hybrid DFT (HSE06) gives cobalt incorporated on the lanthanum sublattice in A-type La2O3 (charge +2, spin 3, about Cs symmetry, nucleus: Co with 4 O at 1.79 to 1.84 Å, part of the defect and with the most spin) (remark: a lower, rearranged state exists) a net spin within the atom's Voronoi cell of 3.240 electrons, a site-projected net spin of s character (PAW sphere) of -0.010 electrons, a spin-up minus spin-down p occupation in the atom's PAW sphere of 0.069 electrons and a d contribution to the site's PAW-sphere spin magnetisation of 3.133 electrons.

DD-PBE0 on HSE06 geometries gives a pair made of niobium incorporated on the hafnium sublattice and sulfur incorporated on the oxygen sublattice in m-HfO2 (charge -1, spin 1, on the O site with 3 Hf at a mean 2.08 Å, about C1 symmetry, nucleus: Hf with 6 O at 2.03 to 2.26 Å and 1 S at 2.53 Å, 3.48 Å from the atom with the most spin) a net spin within the atom's Voronoi cell of 0.011 electrons.

PBEsol on HSE06 geometries predicts that vanadium incorporated on the silicon sublattice in 4H-SiC [P63mc] (4H polytype, charge 0, spin 1/2, on the quasi-cubic site of Si, about Cs symmetry, nucleus: Si with 4 C at 1.88 to 1.90 Å, 3.13 Å from the atom with the most spin) (remark: a mean over unlike nuclei or directions; not a gapped ground state in this method) has a net spin within the atom's Voronoi cell of 0.003 electrons.

DD-PBE0 on HSE06 geometries gives Ag on Si's site in beta-Si3N4 [P63/m] (charge +1, spin 2, about Cs symmetry, nucleus: Si with 4 N at 1.71 to 1.76 Å, 1.76 Å from the atom with the most spin, the higher in axial coupling's size of 2 such) (remark: the ground state is unsure) a net spin within the atom's Voronoi cell of 0.006 electrons.

hybrid DFT (HSE06) gives a pair made of gallium incorporated on the hafnium sublattice and an oxygen vacancy defect in HfZrO4 [Pc] (polar orthorhombic phase, Hf and Zr in alternate (001) planes, charge 0, spin 1/2, on the O site with 2 Hf and 1 Zr at a mean 2.11 Å, about C1 symmetry, nucleus: Hf with 6 O at 2.00 to 2.23 Å, 3.97 Å from the atom with the most spin) (remark: this charge is never the stable one) a net spin within the atom's Voronoi cell of 0.052 electrons, a spin-up minus spin-down p occupation in the atom's PAW sphere of 0.001 electrons and a d contribution to the site's PAW-sphere spin magnetisation of 0.016 electrons.

hybrid DFT (HSE06) gives O on N's site next to Zr on Al's site in wurtzite AlN [P63mc] (charge 0, spin 1, about Cs symmetry, nucleus: Al with 4 N at 1.84 to 1.90 Å, 3.26 Å from the atom with the most spin, mean of 2 alike) (remark: the ground state is unsure) a net spin within the atom's Voronoi cell of 0.012 electrons, a site-projected net spin of s character (PAW sphere) of 0.003 electrons, a spin-up minus spin-down p occupation in the atom's PAW sphere of 0.004 electrons and a d contribution to the site's PAW-sphere spin magnetisation of 0.001 electrons.

hybrid DFT (HSE06) predicts that a pair made of titanium incorporated on the hafnium sublattice and an oxygen vacancy defect in zircon-type HfSiO4 (charge +1, spin 1/2, about Cs symmetry, nucleus: Hf with 8 O at 2.11 to 2.27 Å, 3.62 Å from the atom with the most spin) has a net spin within the atom's Voronoi cell of 0.002 electrons and a d contribution to the site's PAW-sphere spin magnetisation of 0.002 electrons.

hybrid DFT (HSE06) predicts that a pair made of fluorine incorporated on the oxygen sublattice and magnesium incorporated on the aluminum sublattice in corundum (Al2O3) (charge -1, spin 1/2, about C1 symmetry, nucleus: F with 1 Al at 1.73 Å and 1 Mg at 1.94 Å, part of the defect, 2.62 Å from the atom with the most spin) (remark: this charge is never the stable one) has a net spin within the atom's Voronoi cell of 0.162 electrons, a site-projected net spin of s character (PAW sphere) of 0.016 electrons and a spin-up minus spin-down p occupation in the atom's PAW sphere of 0.051 electrons.